Simulation summary

According to rev-vdW-DF2//r2SCAN+rVV10, the reaction O-Hf(MeCp)2(OMe)* + NH3 → O-Hf(MeCp)2(NH2)* + MeOH (co-reactant's ligand exchange; following O-H* + Hf(MeCp)2Me(OMe) → O-Hf(MeCp)2(OMe)* + CH4; the grafted Hf is bonded to one O of the surface) on α-cristobalite SiO2(101) with 4.9 single Si-OH groups per nm² (surface supercell of 1.63 nm²) (remark: not checked against measurements) has an adsorption energy before reaction (negative if bound) of -0.50 eV, a reaction energy (from the separated reactants to the separated products) of 0.73 eV, a reaction energy (from the separated reactants to the separated products, at the best site found) of 0.66 eV, a reaction energy (from the separated reactants to the adsorbed products, before desorption) of 0.15 eV and a desorption energy of the gaseous product of 0.58 eV. At the r2SCAN+rVV10 level, the reaction O-H* + Hf(NMe2)4 → O-Hf(NMe2)3* + HNMe2 (first ligand exchange) on Ge(100)-(2×1) with one OH and one H per dimer, all OH on the same side of the dimer row (surface supercell of 1.28 nm²) (remark: not checked against measurements) shows an adsorption energy before reaction (negative if bound) of -1.31 eV, a reaction energy (from the separated reactants to the separated products) of -1.47 eV, a reaction energy (from the separated reactants to the adsorbed products, before desorption) of -2.68 eV and a desorption energy of the gaseous product of 1.20 eV. At the ωB97M-V//r2SCAN+rVV10 with a CCSD(T) cluster correction level, the etch step (*Si)2(*SiF)SiF + HF(g) → (*Si)(*SiF)SiF2 + *SiH (HF breaking the Si-Si back bond) on Si(100)-(2×1), with one F on each dimer atom (1.18 nm² cell) (remark: not checked against measurements) shows an adsorption energy before reaction (negative if bound) of -0.37 eV and a reaction energy (from the separated reactants to the product) of -0.73 eV. At the RPBE//r2SCAN+rVV10 level, the reaction SiH4(g) → SiH3* + H* (dissociative adsorption) at neighbouring atoms of two dimers in one row (bare Ge and bare Ge) on clean Si(001) 2×1 (surface supercell of 2.36 nm²) (remark: not checked against measurements) shows an adsorption energy before reaction (negative if bound) of 0.19 eV. According to HSE06-D3(BJ)//r2SCAN+rVV10, the etch step (*N)2(*NH)SnF + HF(g) → (*N)2SnF2···*NH2 (HF adding across the Sn-N back bond (to *NH); Sn in place of the reacting Si atom) on β-Si3N4(0001) with NH2 and NH coverages of 6.0 and 6.0 nm⁻² (in-plane cell area of 1.50 nm²) (remark: not checked against measurements) has an adsorption energy before reaction (negative if bound) of -0.72 eV and a reaction energy (from the separated reactants to the product) of -1.06 eV. According to rev-vdW-DF2//r2SCAN+rVV10, the ligand transfer F* + AlCl(CH3)2 → Cl* + AlF(CH3)2, which hands Cl to a top Al atom (originally bonded to 2 O and 2 F) on amorphous Al2O3 with 7.2 F per nm² (1.11 nm² cell) (remark: not checked against measurements; one patch of a glass that a learned potential made; the surface is metastable, as it has a lower form) has an adsorption energy before reaction (negative if bound) of -1.71 eV, a reaction energy (from the separated reactants to the separated products) of 0.00 eV, a reaction energy (from the separated reactants to the adsorbed products, before desorption) of -1.03 eV and a desorption energy of the gaseous product of 1.03 eV.